monoclinic ZrO2 (P21/c), N on O's site next to Sr on Zr's site, charge +2, spin 1/2, on the O site with 3 Zr at a mean 2.09 Å, about C1 symmetry, nucleus: Zr with 6 O at 2.07 to 2.20 Å and 1 N at 2.41 Å, 2.41 Å from the atom with the most spin
functional: r2SCAN on HSE06 geometries
remark: the isotropic part is numerically unsure by about 3 MHz; the isotropic part lacks core polarization; in a test radical the isotropic part was over 25% off the all-electron value
isotropic component of the ⁹¹Zr hyperfine tensor: 7.79 MHz